First-principles data

- (111) Rb2GeW3O12 surface (space group P4_332, #212): r2SCAN (remark: may be polar) surface energy per unit area 0.96 J m-2
- (21-31) Ba3Pt4Au11 surface (space group P-62m, #189): r2SCAN surface energy per unit area 1.00 J m-2
- AlGe2AsO8 (space group Cmmm, #65): r2SCAN+rVV10 V/N 9.1 Å3/atom
- LiSrBiMoO6 (space group P2_1/m, #11): HSE06 computed bandgap energy 3.96 eV
- Pr3Al3V2O12 (space group Ia-3d, #230), neutral vacancy on the Al sublattice: r2SCAN (remark: 4f moments left out) vacancy-induced change in total magnetic moment -3 μ_B
- (101) PbSm2ZrO7 surface (space group P-4m2, #115): r2SCAN (remark: may be polar) surface energy per unit area 1.10 J m-2
- ZrMo3N6 (space group Pmn2_1, #31): r2SCAN shear elastic modulus 180 GPa, modulus of elasticity in tension 445 GPa
- CaNi3B2 (space group P6/mmm): r2SCAN formation enthalpy -0.35 eV atom⁻¹
- CsRb2 (space group Fd-3m, #227): r2SCAN formation enthalpy 0.01 eV atom⁻¹
- Li2Sn4B9N9Se8 (space group P3m1): r2SCAN+rVV10 bulk modulus B 69 GPa
- KHgSnNb3S6 (space group P6_3, #173): r2SCAN+rVV10 formation enthalpy -1.07 eV atom⁻¹
- ZrO2 (space group R-3), (41-50) surface: r2SCAN surface energy per unit area 0.98 J m-2; vs experimental value: ZrO2 (amorphous): mean surface energy = 0.7 J/m² (surface enthalpy, derived from calorimetric data)
- ScGaO3 (space group Pna2_1, #33): r2SCAN, of the electrons alone, at long wavelengths birefringence 0.050, refractive index 2.000
- CsLuSc2Zr2N6 (space group P63/mmc): r2SCAN elongation of the crystal's equilibrium form 1, percentage of total facet area from the dominant form in the equilibrium morphology 89 %, ⟨γ⟩_Wulff 0.42 J m-2
- Ba2HfTaO6 (space group Fm-3m): r2SCAN net spin moment 0.00 μB per atom
- MnRhPo (space group F-43m, #216): r2SCAN bulk modulus B 102 GPa
- (10-12) TbNiSiH2 surface (space group P6_3/mmc, #194), no spin: r2SCAN surface energy per unit area 1.45 J m-2
- Cu2ZnSnSeS3 (space group P1, #1): an optimally tuned hybrid with spin-orbit coupling computed bandgap energy 1.26 eV
- W2As3S4 (space group P312, #149), H interstitial: r2SCAN+rVV10, against HSE06's band edges depth of the donor charge transition level from the CBM 0.63 eV, defect acceptor level above the valence band edge 0.61 eV, depth ΔE of the deepest defect level from the closer of E_c and E_v 0.61 eV, defect formation energy of interstitial hydrogen in the +1 charge state for E_F at the top of the valence band 1.16 eV
- MgHfO3 (space group R3c, #161): r2SCAN+U bulk modulus B 172 GPa
- Li4CaW3O12 (space group P2/c, #13): r2SCAN shear elastic modulus 31 GPa
- InGa2AlO6 (space group P2_1/m, #11): r2SCAN formation enthalpy -2.30 eV atom⁻¹
- (010) Ca23HfSn4O32 surface (space group Amm2, #38): r2SCAN surface energy per unit area 1.26 J m-2
- Gd3Lu4ScH8O8 (space group P-4, #81): r2SCAN shear elastic modulus 78 GPa, modulus of elasticity in tension 196 GPa
- Sr6O5 (space group P-1, #2): r2SCAN+rVV10 bulk modulus B 72 GPa
- Ba2Sc2O5 (space group Ima2), (110) surface: r2SCAN (remark: may be polar) surface energy per unit area 1.57 J m-2
- NaSrBi6 (space group Fm-3m, #225): r2SCAN+rVV10 net spin moment 0.00 μB per atom
- Fe2CoGe (space group F-43m), (111) surface: r2SCAN surface energy per unit area 2.04 J m-2
- Ca24Mg7PtO32 (space group Fmmm, #69): r2SCAN shear elastic modulus 80 GPa, modulus of elasticity in tension 198 GPa
- FrAl2SbTe2 (space group P-4m2, #115): G0W0 from r2SCAN computed E_g^QP (G₀W₀) 2.16 eV
- Mg9S8Cl14 (space group P-1, #2): r2SCAN stabilisation energy of the self-trapped hole relative to the delocalised hole 1.15 eV, hole polaron level depth (ε_pol − E_VBM) 1.98 eV
- TlAsO2 (space group Pbcm, #57): an optimally tuned hybrid (PBE-based, with a spin-orbit correction) computed band gap indirectness (E_dir − E_g) from the optimally tuned hybrid 0.00 eV